Calculated properties

Compound	System	Theory	Remark	Result
Co(CH3NC(CH3)NCH2)(Me-amd) adsorbed on Co(0001)	Me-amd: N,N'-dimethylacetamidinate	RPBE//rev-vdW-DF2	the same calculation in rev-vdW-DF2 missed its lab check	formation energy w.r.t. Co(s) + CH4(g) + NH3(g) + H2(g) 13.08 eV
CH3N(ads) on the mixed Ni–Si termination of NiSi(010) (unit cell edges b < a < c)	-	optB88-vdW//rev-vdW-DF2	the same calculation in rev-vdW-DF2 missed its lab check	E_f [CH4(g)/NH3(g)/H2(g) reference] -0.10 eV